At the r2SCAN ΔSCF on r2SCAN+rVV10 geometries level, a surface Al atom (bonded to 4 O; 3.0 Å below the adsorbate-free surface's top heavy atom) beside reacted W(NtBu)2(NMe2)2 (turned into C12H31N4W (with H from the slab, on O)) on amorphous Al₂O₃ bearing 7.2 OH groups per square nanometer (adsorption density 0.45 nm⁻²) (remark: its lab check passed, but had no case like this; one small patch, and a learned potential made the glass; the surface is metastable, as it has a lower form; its calibration, in a metal, may not carry over; other products may be lower) shows a core-level Al 2p3/2 binding energy (from the vacuum level of the adsorbate-free surface, calibrated to one measured line) of 79.34 eV.